{"compound": "Nb3Ge2", "space_group": "P4/mbm, #127", "system": "neutral V_Nb (4-fold site), 30-atom supercell", "method": "r2SCAN", "average nearest-neighbor outward relaxation at the defect site [angstrom]": -0.148, "displacement d_max of the most displaced host atom [angstrom]": 0.155}
{"compound": "CrMn2Ga(110)", "space_group": "P4/mmm, #123", "system": "film 6.0 angstroms in thickness", "method": "r2SCAN", "remark": "doubtful", "magnetic moment [μB per atom]": 2.42}
{"compound": "RuRh2Pt6(001)", "space_group": "C2/m, #12", "system": "film 7.8 angstroms in thickness", "method": "HSE06", "electron work function [eV]": 4.64}
{"compound": "LaYPt2(010)", "space_group": "Amm2, #38", "system": "film 7.6 angstroms in thickness", "method": "r²SCAN+D3(BJ)-ATM", "electron work function [eV]": 3.15}
{"compound": "SrCdAsI", "space_group": "R-3m, #166", "method": "PET-OMat-S+D3(BJ) (machine-learned potential)", "lowest q = 0 optical phonon frequency ν_opt (minus sign if imaginary) [cm-1]": 27.09}
{"compound": "RuNiCu2(11-20)", "space_group": "R3m, #160", "system": "film 3.9 angstroms in thickness", "method": "r2SCAN", "remark": "doubtful: the cells may be in different spin or electronic states, so their differences needn't come from the stated change", "magnetic moment [μB per atom]": 0.59}
{"compound": "AcAt3", "space_group": "P63/m", "system": "(0001) surface, 7.4 Å film", "method": "sX-LDA", "theoretical smallest direct gap [eV]": 2.765}
{"compound": "Cs2ScCl5", "space_group": "P4/mmm, #123", "system": "Se_Cl (6-fold site), 1 in every 20 substituted", "method": "PET-OMat-S (machine-learned potential)", "energy of substitution [eV]": 2.95}